Calculated properties

Task: estimate the transition-state theory on HSE06-D3(BJ)//r2SCAN+rVV10 with a CCSD(T) cluster correction result for the etch step (*Si)(*SiH)2SiBr + H2O(g) → (*Si)(*SiH)SiBr(OH) + *SiH2 (H2O breaking the Si-Si chain bond) on Si(110) with a single hydrogen atom chemisorbed on each first-layer silicon atom (periodic slab with a lateral area of 1.25 nm²) (remark: r2SCAN+rVV10 missed its lab check on barriers).
Answer: log10 reaction rate (s⁻¹ per free site, from gas, 1 Torr, 25 °C) -41.7, log10 reaction rate (s⁻¹ per free site, from gas, 1 Torr, 250 °C) -22.8, log10 reaction rate (s⁻¹ per free site, from gas, 1 Torr, 600 °C) -12.5 and common logarithm of the rate coefficient in s⁻¹ for crossing the barrier from the adsorbed state at 25 °C -35.6

Q: What does HSE06 give for V_Ga near the HfO2/GaN(0001) interface (0.9 Å into the GaN from interface 1, the Ga face, (0001), of GaN against HfO2, at a site bonded to 3 N + 1 O, Fermi level at the VBM of GaN, against α-Ga) (remark: one site in one model; the defect moves or rebonds away from this site; includes a wider rearrangement of the stack; not converged with the cell's size; a hybrid's energy for a metal is a doubtful reference; not checked against measurements)?
A: The defect formation energy in charge state +4 is -0.17 eV, the defect formation energy in charge state +3 is 0.62 eV and the defect formation energy in charge state +1 is 4.36 eV.

Task: estimate the LAK ΔSCF on r2SCAN geometries result for an O atom (neighbours Ga at 1.81 Å (which has 4 O), Ga at 1.96 Å (5 O), Ga at 2.00 Å (5 O)) in amorphous Ga-Zn-O with Ga:Zn = 5:1 (no defects, quench #6) (remark: not checked against measurements; a learned potential made the glass).
Answer: O 1s core-level shift (CLS) from the mean O binding energy in the pristine film 0.02 eV

Task: estimate the G0W0@ωB97X-D3(BJ)//ωB97X-D3(BJ) result for gaseous 1,3-C4F6 (name: hexafluoro-1,3-butadiene) (remark: not checked against measurements).
Answer: binding energy of occupied level 11 counted down from the HOMO, degenerate levels counted once 20.6 eV, binding energy of occupied level 12 counted down from the HOMO, degenerate levels counted once 21.0 eV, binding energy of occupied level 13 counted down from the HOMO, degenerate levels counted once 22.0 eV, binding energy of occupied level 14 counted down from the HOMO, degenerate levels counted once 22.9 eV, binding energy of occupied level 15 counted down from the HOMO, degenerate levels counted once 25.6 eV and binding energy of occupied level 16 counted down from the HOMO, degenerate levels counted once 27.2 eV

Q: What does HSE06 give for C interstitial near the polar-face interfaces of SiO2 on 4H-SiC, model 3 (C-face 4H-SiC(000-1)/SiO2 interface 2, 5.4 Å on the 4H-SiC side, 1 C + 2 Si coordination for charge +2, 4 Si coordination for charge -2) (remark: one site in one model; this method missed its lab check)?
A: The isotropic C-13 hyperfine parameter of the atom with the largest spin population, charge 0 is 17.8 MHz.

Q: What does B3LYP-D4/C-PCM give for the aqueous cleavage of the Si-N bond of Si(NH2)3-NH2 (a cluster model of silicon nitride) by OH⁻ (no further explicit waters, etchant at 1 mol/L, associative path) (remark: this method missed its lab check; with so few waters the barrier may be far off; ωB97M-V's Si-N barriers are far below those from measured etch rates)?
A: The G(top) − G(bottom) at 25 °C for the two points that set the ωB97M-V barrier is 94.6 kJ/mol.

Task: estimate the rev-vdW-DF2//r2SCAN+rVV10 result for the reaction O(g) → O(surface) on Ta(110) slab, initially bare, with O surface coverage of 6.5 atoms per square nanometre (lateral cell area of 0.92 nm²) (remark: r2SCAN+rVV10 missed its lab check).
Answer: mean energy of reaction for building up this coverage from zero -8.10 eV

Task: estimate the RPBE//r2SCAN+rVV10 result for the reaction Zr-O-H* + InMe3 → Zr-O-InMe2* + CH4 (next cycle's ligand exchange; following O-H* + ZrCl4 → O-ZrCl3* + HCl and then O-ZrCl3* + H2O → O-ZrCl2(OH)* + HCl and then O-ZrCl2(OH)* + H2O → O-ZrCl(OH)2* + HCl and then O-ZrCl(OH)2* + H2O → O-Zr(OH)3* + HCl; the grafted Zr is bonded to one O and one OH of the surface) on α-cristobalite SiO2(101) at a hydroxyl coverage of 4.9 nm⁻² (one OH per silanol Si) (periodic cell with a 1.63 nm² cross section) (remark: not checked against measurements).
Answer: energy of adsorption of the unreacted species (exothermic taken as negative) 0.17 eV

Task: estimate the r2SCAN ΔSCF result for a Zn atom (neighbours O at 1.89, 1.90 and 1.91 Å; nearest metal Ga at 2.88 Å; 2.32 Å from the defect) at an O vacancy (charge +2; the missing O was bonded to 1 Ga and 3 Zn; nearest metals Zn at 2.3 Å, Zn at 2.4 Å, Zn at 2.5 Å, Ga at 3.1 Å and Zn at 3.4 Å) in amorphous Ga-Zn-O with Ga:Zn = 1:5 (remark: not checked against measurements; a learned potential made the glass; includes a lasting rearrangement of the glass; without the cell's charged background, about 0.2 eV higher per unit of positive charge).
Answer: Zn 2p core-level shift (CLS) from the mean Zn binding energy in the pristine film 1.01 eV

Q: What does r²SCAN give for an H atom (neighbours Ga at 1.54 Å (which has 3 O), Ga at 2.11 Å (5 O); nearest O at 2.37 and 2.42 Å) at an O vacancy with one H 4.3 Å away (charge +1; as H on metal; the missing O was bonded to 1 In and 2 Ga; the metals nearest to the vacant site are Ga at 1.9 Å, In at 2.0 Å, Ga at 2.3 Å, In at 2.9 Å and Ga at 3.5 Å) in amorphous In-Ga-O with In:Ga = 1:2 (remark: such values missed their lab check, which had only other elements; a learned potential made the glass)?
A: The nuclear quadrupole coupling constant C_Q of ²H is 0.087 MHz and the η (EFG) is 0.22.

Q: What does LAK on r2SCAN geometries give for an O atom (bonded to 2 In and 1 Ga at 1.83 to 2.18 Å) in amorphous In-Ga-O with In:Ga = 2:1 (no defects, quench #6) (remark: such values missed their lab check; a learned potential made the glass)?
A: The C_Q (e²qQ/h) of ¹⁷O is 4.82 MHz.

Q: What does r²SCAN give for Ag impurity in NbN (niobium nitride) (space group P-6m2) (element-rich limits at μ_i = μ_i(pure element) or where a vacancy formation energy reaches zero, other compounds neglected) (remark: not checked against measurements; a lower, disordered structure isn't counted; this route is in doubt)?
A: The equilibrium E_a for interstitial diffusion from the ground-state site, Nb-rich is 9.93 eV and the equilibrium E_a for interstitial diffusion from the ground-state site, N-rich is 12.59 eV.

Q: What does DD-r2SCAN give for a Zn substitutional on B in cubic boron arsenide (ground-state configuration in each charge state) (remark: not checked against measurements)?
A: The minimum principal component of the elastic dipole tensor for q = 0 (positive = expansive) is 7.8 eV, the intermediate eigenvalue of the elastic dipole tensor in charge state 0 (positive for lattice expansion) is 15.6 eV and the maximum eigenvalue of the elastic dipole tensor P_ij for q = 0 (positive = expansive) is 15.6 eV.

Q: What does HSE06 + transition-state theory with r2SCAN prefactors give for interstitial H in amorphous In-Ga-Sn oxide (In:Ga:Sn = 4:1:1) (155-atom sample no. 5) (remark: a learned potential made the glass; the activation energy is too high, to judge by measurements on In-Ga-Zn oxides)?
A: The log10 of the defect diffusion coefficient in cm²/s for charge state +1 at 100 °C is -20.2, the log10 of the defect diffusion coefficient in cm²/s for charge state +1 at 200 °C is -16.2, the log10 of the defect diffusion coefficient in cm²/s for charge state +1 at 300 °C is -13.6 and the log10 of the defect diffusion coefficient in cm²/s for charge state +1 at 400 °C is -11.7.

Task: estimate the optB88-vdW//rev-vdW-DF2 result for the reaction Ru(CH2CHCH2)2(cod)* → Ru(CH2CHCH2)(CH2CHCH)(cod)* + H* on Ru(0001) precovered with 10.1 H per nm² (1.59 nm² cell, cod: 1,5-cyclooctadiene) (remark: the same calculation in rev-vdW-DF2 missed its lab check on clean surfaces' barriers; the search may have missed a lower arrangement of the layer; the barrier may be too low, as DFT didn't follow the whole path).
Answer: intrinsic activation energy of the surface step, from the adsorbed reactant 0.49 eV and coverage-induced shift of the transition-state energy from its clean-surface value, both relative to the gas phase 0.36 eV

Q: What does r2SCAN molecular dynamics give for the F knock-on in AlF3 (aluminum fluoride) (α-AlF3 lattice, atom bound to 2 Al, 176-atom simulation cell, 0 K, knock-on along [0.76 0.24 -1 0.91], 28° from the nearest bond direction, trajectory line passing 0.7 Å from the F atom 5.0 Å in front)?
A: The greatest distance of the primary recoil atom from its original site for an initial kinetic energy of 35.7 eV is 2.69 angstrom, the greatest distance of the primary recoil atom from its original site for an initial kinetic energy of 42.8 eV is 4.09 angstrom, the greatest distance of the primary recoil atom from its original site for an initial kinetic energy of 46.9 eV is 4.45 angstrom and the greatest distance of the primary recoil atom from its original site for an initial kinetic energy of 51.4 eV is 4.41 angstrom.

Q: What does r²SCAN give for a near-interface Hf-O bond (regular, non-defective) in the HfSiO4/Si(001) stack (1.4 Å into the amorphous HfSiO4 from interface 1, the upper (001) face of Si against HfSiO4, total charge 0, reaction: Hf-O + H2 → Hf-H + H-O) (remark: one path at one site in one model; not checked against measurements)?
A: The activation barrier in the forward direction is 2.56 eV, the reverse reaction barrier is 0.22 eV and the reaction energy, ΔE is 2.33 eV.

Q: What does PBEsol on HSE06 geometries give for a complex of antisite silicon on the nitrogen sublattice and nitrogen-site carbon (Si_{N}–C_{N}) in beta-silicon nitride (charge -1, spin 1/2, on the N site with 3 Si at a mean 1.73 Å and the N site with 3 Si at a mean 1.73 Å, about C1 symmetry, nucleus: Si with 3 N at 1.73 to 1.76 Å and 1 Si at 2.11 Å, with the most spin) (remark: this charge is never the stable one; the isotropic part lacks core polarization)?
A: The Fermi-contact hyperfine coupling a for silicon-29 is -117 MHz and the axial component b of the ²⁹Si hyperfine tensor (A∥ = a + 2b) is -10.3 MHz.

Q: What does r2SCAN+rVV10 give for a short-circuited VN(111)/Al0.86B0.14N(0001)/VN(111) capacitor with a wurtzite film and N-terminated electrodes (8 cation planes thick, ordered alloy (minority cations in zigzag chains), epitaxially strained rock-salt VN, single polar domain, cation planes indexed along the polarization direction) (remark: not checked against measurements; an electrode reconstructed; an interface reacted)?
A: The mean net Bader charge on the cations of cation layer 7 is 2.37 e and the mean net Bader charge on the cations of cation layer 8 is 2.38 e.

Q: What does HSE06-D3(BJ)//r2SCAN+rVV10 give for the reaction O-H* + InMe2(dmp) → O-InMe(dmp)* + CH4 (first ligand exchange; dmp = 3-dimethylaminopropyl) on hydroxylated α-phase Al2O3(0001) at 15.3 bridging OH per nm² (periodic cell with a 1.37 nm² cross section) (remark: r2SCAN+rVV10 missed its lab check on barriers)?
A: The E(TS) − E(adsorbed reactants) is 1.10 eV, the E(TS) − E(separated reactants) is -0.13 eV, the reverse barrier height measured from the adsorbed product state is 1.51 eV and the effective barrier with desorption included (largest climb from any state to a later one along the reaction path) is 1.10 eV.

Task: estimate the r²SCAN result for an O atom (neighbours Zn at 1.99 Å (which has 3 O), In at 2.13 Å (5 O), In at 2.25 Å (6 O), In at 2.41 Å (5 O); 2.51 Å from the defect) at an O vacancy (charge 0; the missing O was bonded to 2 In and 2 Zn; nearest metals Zn at 1.6 Å, Zn at 1.7 Å, In at 2.0 Å, In at 2.3 Å and Ga at 3.3 Å) in amorphous indium gallium zinc oxide with an atomic ratio of In:Ga:Zn = 5:1:3 (remark: not checked against measurements; a learned potential made the glass; the structure isn't a minimum in HSE06; with the core hole its sign may differ).
Answer: initial-state O 1s core-level binding energy shift relative to the O average in the defect-free film -0.21 eV and O 1s binding energy shift in the initial-state approximation, relative to the same atom without the defect 0.26 eV

Q: What does ωB97M-V on a saddle from the learned potential OrbMol-v2 give for the gas-phase ligand-exchange reaction Mo(CH2CHCH2)4 + AlCl3 → Mo(CH2CHCH2)3Cl + Al(CH2CHCH2)Cl2 (remark: not checked against measurements; DFT didn't confirm this saddle)?
A: The electronic energy of the transition structure in step 1 of the 2-step singlet mechanism referenced to the isolated reactants is -17.6 kJ/mol.

Q: What does LDA give for a bilayer of H-MoSeTe (Se-Mo-Te from the bottom) on H-MoSeTe (Te-Mo-Se from the bottom) in AbA CbC stacking (stacking order: bottom → top, anions: uppercase) (remark: not checked against measurements)?
A: The VBM energy with the top-side vacuum level set to zero is -4.254 eV and the energy of the conduction band bottom with the top-side vacuum level set to zero is -3.789 eV.

Task: estimate the PBEsol result for platinum as a solute on the (111) face of Cu (copper) (space group Fm-3m) (vicinal (332) face without reconstruction, 11.7 Å terraces separated by close-packed B ledges (triangular microfacets), one Pt solute per 7.6 Å of ledge, incorporated in place of an edge Cu atom).
Answer: vertical position with respect to the bulk-terminated step edge (positive upward) -0.07 angstrom, lateral offset from the unrelaxed step edge toward the lower terrace -0.06 angstrom and shortest Pt-Cu interatomic distance 2.50 angstrom